Simulation summary

SG4 predicts that RuGe2 [C2/m] has a density of states within about 0.2 eV of the Fermi level of 0.217 states/eV per atom. MS1 gives Ac2NaOsSe6 [No. 225] a density of states within about 0.2 eV of the Fermi level of 0.919 states/eV per atom. SG4 predicts that Mo3Pt5 [No. 25] (+1.2% uniaxial strain along [100]) has a density of states within about 0.2 eV of the Fermi level of 0.886 states/eV per atom. DFT-PBEsol gives BaLaO6Ru2 [No. 123] (on the lattice of BaLaFe2O6) a density of states within about 0.2 eV of the Fermi level of 0.767 states/eV per atom. DFT (LDA) predicts that Co2FeNi [No. 119] has a density of states within about 0.2 eV of the Fermi level of 1.007 states/eV per atom, a mean Fermi velocity of 2.751 10⁵ m/s, a spin polarisation near the Fermi level of -26.08 %, a largest spin moment on one atom of 2.437 μB, a magnetocrystalline anisotropy (positive for an easy axis) of 0.036 meV/atom and a magnetocrystalline anisotropy per volume (positive for an easy axis) of 0.572 MJ/m³. vdW-DF2 gives FeS5TeV2 [No. 8] a density of states within about 0.2 eV of the Fermi level of 0.533 states/eV per atom, a spin polarisation near the Fermi level of -54.64 % and a largest spin moment on one atom of 2.140 μB. DFT (LDA) gives Al2N2NbZr3 [No. 156] a density of states within about 0.2 eV of the Fermi level of 0.474 states/eV per atom. r2SCAN+rVV10 predicts that AsCoPd [No. 216] has a density of states within about 0.2 eV of the Fermi level of 0.797 states/eV per atom and a mean Fermi velocity of 3.099 10⁵ m/s.